| Compound | Symmetry | System | Theory | Remark | Result |
|---|---|---|---|---|---|
| CrBr2 | C2/m | at a temperature of 300 K | r²SCAN+U+rVV10 | - | median speed (heat carriers along the worst direction) 0.88 km/s; median lifetime (heat carriers along the worst direction) 17 ps |
| ordered Sc2Se0.5S2.5 | C2/m | - | HSE06 + spin-orbit coupling | - | undoped Seebeck coefficient (600 K) -387 μV/K; undoped Seebeck coefficient (900 K) -295 μV/K |
| TiGeSe4 | Cmc2_1 | - | r²SCAN+rVV10 and r²SCAN | - | largest shear thickness coupling k2 1.5 %; largest clamped film e31f 0.15 C/m²; largest harvesting figure 0.26 GPa |
| molysite (FeCl3) | - | at a temperature of 300 K | r²SCAN+U+rVV10 | - | lattice thermal conductivity within one 100 nm grain (a) 3.4 W/(m K); lattice thermal conductivity within one 100 nm grain (b) 3.4 W/(m K); lattice thermal conductivity within one 100 nm grain (c) 0.66 W/(m K) |
| Ba3Ge6O12N2 | P-3 | - | HSE06 | - | electronic permittivity 3.19; refractive index 1.78; birefringence 0.007; reflectance below the gap 0.079; electronic polarisability 35.0 Å³ per formula unit |
| NaZnSiO3(OH) | P212121 | - | r2SCAN | - | elastic constant (C11) 127 GPa; elastic constant (C12) 42.5 GPa; elastic constant (C13) 46.7 GPa; elastic constant (C22) 120 GPa; elastic constant (C23) 55.7 GPa; elastic constant (C33) 120 GPa |
| Ga2SeS2 | Imm2 | holes | r²SCAN + spin-orbit coupling | The undoped crystal's own electrons and holes change the coefficient by 10 μV/K or more up to 10¹⁸ per cm³ at 900 K, and the second set's often at heavier doping and lower temperature too. Those values hang on the gap, and on giving electrons and holes the same relaxation time. r2SCAN usually makes a gap too narrow. HSE06 gives these bands a gap of 1.66 eV | highest power factor over relaxation time (with a coefficient of at least 100 microvolt per K, 300 K) 11 ×10¹⁰ W/(m K² s) |
| InGa2MoO6 | C2/c | at 300 K | r²SCAN+U | - | frequency below which heat is carried in 100 nm grains (50%) 90 cm-1; frequency below which heat is carried in 100 nm grains (90%) 214 cm-1 |
| NbMnBa2O6 | C2/c | - | r²SCAN+U | - | mean phonon frequency (Ba) 113 cm-1; mean phonon frequency (Mn) 262 cm-1; mean phonon frequency (Nb) 252 cm-1; mean phonon frequency (O) 384 cm-1 |
| BaSrSi4O4N4 | P1 | - | r2SCAN | - | hole Frohlich coupling 6.80; mean longitudinal polar phonon 53 meV |
| Hg2CuBSe4 | I-4 | at a temperature of 300 K | r2SCAN | - | cubic forces at classical thermal displacements percent of harmonic 22; four phonon percent of heat carrying phonons scattering 29; tunnelling percent of conductivity 15 |
| Cs2HAsO4·2H2O | P21/c | - | r2SCAN | - | rms displacement at 298 K (Cs, a) 0.177 Å; rms displacement at 298 K (Cs, b) 0.155 Å; rms displacement at 298 K (Cs, c) 0.185 Å; rms displacement at 298 K (H, a) 0.197 Å; rms displacement at 298 K (H, b) 0.191 Å; rms displacement at 298 K (H, c) 0.209 Å |
| BaTeF6 | Fdd2 | - | r2SCAN | signs depend on the cell's orientation | electrons' part of the Pockels coefficient (r33) 0.21 pm/V; electrons' part of the Pockels coefficient (r42) 0.18 pm/V; electrons' part of the Pockels coefficient (r23) 0.17 pm/V; electrons' part of the Pockels coefficient (r51) -0.03 pm/V; electrons' part of the Pockels coefficient (r13) -0.03 pm/V |
| Sm2OSeF2 | P6_3/m | at a temperature of 600 K | r2SCAN | - | lattice thermal conductivity within one 100 nm grain (a) 0.99 W/(m K); lattice thermal conductivity within one 100 nm grain (b) 0.99 W/(m K); lattice thermal conductivity within one 100 nm grain (c) 2.8 W/(m K) |
| MgSnN2 | Pna21 | at 600 K | r2SCAN | - | lattice thermal conductivity (a) 20 W/(m K); lattice thermal conductivity (b) 19 W/(m K); lattice thermal conductivity (c) 21 W/(m K) |
| CaAgBi | P63mc | holes | HSE06 + spin-orbit coupling | - | Seebeck coefficient at 900 K (doping 1e+18 per cm³) -70 μV/K; Seebeck coefficient at 900 K (doping 1e+19 per cm³) -64 μV/K; Seebeck coefficient at 900 K (doping 1e+20 per cm³) -2 μV/K |
| Ba2MnV2O9H | P2_1/m | at a temperature of 300 K | r²SCAN+U | - | lattice thermal conductivity within one 100 nm grain (a) 1.1 W/(m K); lattice thermal conductivity within one 100 nm grain (b) 1.4 W/(m K); lattice thermal conductivity within one 100 nm grain (c) 1.2 W/(m K) |
| zinc blende ZnO | - | - | r²SCAN + spin-orbit coupling | The undoped crystal's own electrons and holes change the coefficient by 10 μV/K or more up to 10¹⁸ per cm³ at 900 K, and the second set's often at heavier doping and lower temperature too. Those values hang on the gap, and on giving electrons and holes the same relaxation time. r2SCAN usually makes a gap too narrow. HSE06 gives these bands a gap of 2.39 eV | undoped conductivity over relaxation time (600 K) 0.00016 ×10¹⁸ per Ω m s; undoped conductivity over relaxation time (900 K) 0.011 ×10¹⁸ per Ω m s |
| Rh2CrTe4 | C2/m | XPS Rh 3d signal, reference: rhodium, in space group 225 | r2SCAN | - | binding energy from the Fermi level 307.18 eV; binding energy shift -0.02 eV; initial state part of the shift -0.26 eV; screening part of the shift 0.24 eV |
| CaN6 | Fddd | - | r2SCAN | - | percent change of axes for 1 percent of volume (a) 0.20; percent change of axes for 1 percent of volume (b) 0.19; percent change of axes for 1 percent of volume (c) 0.60 |
| thiogallate-type Al2CdSe4 | - | p-type transport | HSE06 + spin-orbit coupling | - | Seebeck coefficient at 300 K (doping 1e+18 per cm³) 614 μV/K; Seebeck coefficient at 300 K (doping 1e+19 per cm³) 418 μV/K; Seebeck coefficient at 300 K (doping 1e+20 per cm³) 240 μV/K; Seebeck coefficient at 300 K (doping 1e+21 per cm³) 98 μV/K |
| C10H8MnN6O4S2 | P-1 | - | HSE06 | - | electronic permittivity 3.53; refractive index 1.88; birefringence 0.407; reflectance below the gap 0.093; electronic polarisability 37.9 Å³ per formula unit |
| NbFeF6 | P-1 | - | r²SCAN+U | - | energy of formation -2.99 eV/atom |
| Ca5Ga6O14 | Cmc21 | - | r2SCAN | - | electron Frohlich coupling 2.14; electron polaron binding 126 meV; electron polaron mass 0.60 m_e; mean longitudinal polar phonon 57 meV |
| HoScO3 | Pnma | - | r2SCAN | without LO-TO splitting | top optical phonon 671 cm-1 |
| Hg2Ge2As3P | C2 | at 600 K | r²SCAN+rVV10 | metallic, and in good metals electrons carry most of the heat; the lattice part leaves out scattering by electrons, so may be too high | lattice thermal conductivity (a) 0.57 W/(m K); lattice thermal conductivity (b) 0.53 W/(m K); lattice thermal conductivity (c) 0.60 W/(m K) |
| MoWSe3S | P-6m2 | at a temperature of 300 K | r²SCAN+rVV10 | - | lattice thermal conductivity within one 100 nm grain (a) 26 W/(m K); lattice thermal conductivity within one 100 nm grain (b) 26 W/(m K); lattice thermal conductivity within one 100 nm grain (c) 0.43 W/(m K) |
| AgAlS2O8 | C2/m | - | HSE06 | - | electronic permittivity 2.60; refractive index 1.61; birefringence 0.023; reflectance below the gap 0.055; electronic polarisability 12.0 Å³ per formula unit |
| Fe2ErB2 | I4/mmm | - | r2SCAN | - | mean on site force constant (Er) 194 N/m; mean on site force constant (Fe) 246 N/m; mean on site force constant (B) 140 N/m |
| CrAlZnS4 | Imma | at a temperature of 600 K | r2SCAN | - | frequency below which heat is carried in 100 nm grains (50%) 79 cm-1; frequency below which heat is carried in 100 nm grains (90%) 193 cm-1 |
| LiNbO3-type ScFeO3 | - | - | r²SCAN+U | - | rms displacement along one axis at 0 K (Fe) 0.039 Å; rms displacement along one axis at 0 K (Sc) 0.041 Å; rms displacement along one axis at 0 K (O) 0.053 Å |
| Cr4LaSe8 | R-3m | - | r2SCAN | - | rms displacement along one axis at 298 K (La) 0.111 Å; rms displacement along one axis at 298 K (Cr) 0.101 Å; rms displacement along one axis at 298 K (Se) 0.103 Å |